Simulation summary

| Crystal | Space group | System | Theory | Remark | Result | lab value |
|---|---|---|---|---|---|---|
| Ca3Sb2S4Te2 | R-3m | - | r2SCAN+D3(BJ) | - | volume per atom 26 A^3/atom | - |
| InTi$_{2}$N | #160 | - | MS-B86bl | - | calculated E$_{g}$ 0.0 eV | InTi2N (Cr2AlC type, P63/mmc): band gap = 0 eV (a metal, no gap) |
| Au$_{8}$OF$_{6}$ | #148 | - | r2SCAN meta-GGA | - | density of electronic states g(E) within roughly 0.4 eV on either side of the Fermi level 0.371 states/eV per atom | - |
| cubic Laves phase Co$_{2}$Zr | - | +0.8% [001] uniaxial strain | r2SCAN meta-GGA | - | density ρ 8.654 g/cm3; mean NN distance 2.552 angstrom; shortest Co–neighbor distance in the first coordination shell 2.412 angstrom; distance from cobalt to the furthest atom in its first coordination sphere 2.425 angstrom; ⟨ε$_{⊥}$⟩ -0.255 % | unstrained Co2Zr (Fd-3m): density = 8.46 g/cm³ |
| hexagonal close-packed Ti | - | +1% isotropic strain within the (10$\bar{1}$0) plane | spline MEAM (force field) | - | strain energy 1.846 meV per atom; average in-plane stress (tensile positive) 1.683 GPa | - |
| NbCrBa$_{2}$SO$_{5}$ | #107 | - | HSE06 hybrid DFT | not the ground state | volume per atom 15 A^3/atom | - |
| HfO2 | P42/nmc | +2% uniaxial strain along [110], other dimensions held | PET-OMat-S (machine-learned potential) | - | strain energy 6.318 meV per atom; uniaxial stress (tension positive) 8.907 GPa | - |
| SnSi$_{5}$N$_{8}$ | #6 | - | AM05 | - | mean high-frequency relative permittivity 4.544; zero-frequency electronic refractive index (directional average) 2.132 | - |
| Al$_{2}$RuHf | #216 | - | SCAN | - | formation enthalpy -0.6 eV atom⁻¹ | - |
| PtSSe | #12 | -1.2% isotropic strain within the (100) plane | HSE06+D3(BJ) | - | calculated minimum direct band gap 1.579 eV; strain energy 3.944 meV per atom; average in-plane stress (tensile positive) -2.654 GPa | - |
| CuIrBa$_{2}$ | #160 | +1.5% isotropic strain within the (0001) plane | r2SCAN meta-GGA | - | out-of-plane strain normal to (0001) -0.587 % | - |
| Ni$_{7}$Rh | #225 | - | HSE06 hybrid DFT | - | net magnetization 0.9 μB/atom | - |